Computed values

Ca2Mg3InZn4 [C222] by HSE06 (remark: doubtful) -> CaMg2Zn2–CaIn2Zn2 mixing energy (I4/mmm endmembers as reference) -17.55 meV per atom